{"formula": "amorphous InGaZnO4", "case": "O atom (bonded to 2 Ga and 1 Zn; 3.77 Å from the defect) at an O vacancy holding one H (charge -1; as H on metal; the missing O was bonded to 1 Ga and 2 Zn; nearest metals Zn at 1.9 Å, Ga at 2.0 Å, Zn at 2.1 Å, Ga at 2.6 Å and Zn at 2.9 Å)", "xc": "r²SCAN", "remark": "not checked against measurements; a learned potential made the glass; metals trap two of the electrons, and in HSE06 such forms are almost never as stable as charge +1; includes a lasting rearrangement of the glass; without the cell's charged background, about 0.2 eV higher per unit of positive charge; with the core hole its sign may differ", "initial-state O 1s binding-energy shift (relative to its element's mean in the defect-free film) [eV]": -0.12, "initial-state O 1s binding-energy shift (relative to the same atom without the defect) [eV]": -0.32}
{"formula": "a-InGaZnO (In:Ga:Zn = 2:1:2)", "case": "O atom (bonded to 3 In and 1 Ga; 3.46 Å from the defect) at interstitial H (charge +1; as a hydroxyl; nearest metals In at 2.6 Å, In at 2.7 Å, Zn at 2.7 Å, Zn at 2.8 Å and Zn at 3.0 Å)", "xc": "r²SCAN", "remark": "not checked against measurements; a learned potential made the glass; without the cell's charged background, about 0.2 eV higher per unit of positive charge; with the core hole its sign may differ", "initial-state O 1s binding-energy shift (relative to its element's mean in the defect-free film) [eV]": 0.13, "initial-state O 1s binding-energy shift (relative to the same atom without the defect) [eV]": 0.15}